Computed values

According to r2SCAN+U, rhombohedral Na2LiVCl6 [R3, No. 146] has an electron mass (in the ab plane) of 8.0 m_e and an electron mass (along c) of 8.7 m_e. At the r2SCAN+rVV10 level, orthorhombic RbK2AlSb2 [Ibam, No. 72] shows an electron mass (along a) of 0.17 m_e, an electron mass (along c) of 0.22 m_e and an electron mass (along b) of 0.27 m_e. At the r2SCAN+U level, monoclinic MnIn(BF4)F2 [C2, No. 5] shows an electron mass (at 4° from c) of 0.57 m_e, an electron mass (along b) of 0.93 m_e and an electron mass (at 4° from the normal to the bc plane) of 1.1 m_e. At the r2SCAN level, monoclinic Sr3SeO6 [Cc, No. 9] shows an electron mass (at 3° from [101]) of 0.61 m_e, an electron mass (along b) of 0.66 m_e and an electron mass (at 3° from [10−1]) of 0.74 m_e. According to r2SCAN+rVV10, monoclinic C11H12N4O [C2/c, No. 15] has an electron mass (along b) of 2.4 m_e, an electron mass (at 20° from the normal to the bc plane) of 15 m_e and an electron mass (at 20° from c) of 43 m_e. According to r2SCAN+rVV10, Rb2Ag2NpTe4 [C2/m] has an electron mass (at 7° from a) of 2.1 m_e, an electron mass (along b) of 4.0 m_e and an electron mass (at 7° from the normal to the ab plane) of 9.6 m_e. According to r2SCAN+rVV10, Rb2K2SI2 [I4/mmm] has an electron mass (in the ab plane) of 0.39 m_e and an electron mass (along c) of 0.44 m_e. At the r2SCAN level, monoclinic Tl2Ag2ZrS4 [C2/m, No. 12] shows an electron mass (along b) of 0.31 m_e, an electron mass (at 17° from c) of 1.6 m_e and an electron mass (at 17° from the normal to the bc plane) of 5.0 m_e.